Calculated properties

We ran r2SCAN on the (100) ScTaO4 surface (Pmn2_1) (film 7.8 angstroms in thickness) and found that its calculated band gap is 5.1 eV.
When Fe7Co (P4/mmm) is calculated with rSCAN, the calculated band gap is 0.0 eV.
When Y3PdIn5 (P-62m) is calculated with OFR2, the calculated band gap is 0.0 eV.
When the (110) surface of Rh2AgSi (P4/mmm) (8.1 Å film) is calculated with HSE06, the calculated band gap is 0.0 eV.
When GaAl3P2As2 (Amm2) is calculated with HSE06, the calculated band gap is 1.9 eV.
When the (110) ScZr4N5 surface (I4/m) (film 10.1 angstroms in thickness) is calculated with r²SCAN+SOC, the calculated band gap is 0.0 eV.
We ran PBEsol on Zr5Ti3Au2Ag2 (Imm2) and found that its calculated band gap is 0.0 eV.
We ran MVS on the (0001) surface of Pd2TeSe6 (P-31m) (9.7 Å film) and found that its calculated band gap is 0.0 eV.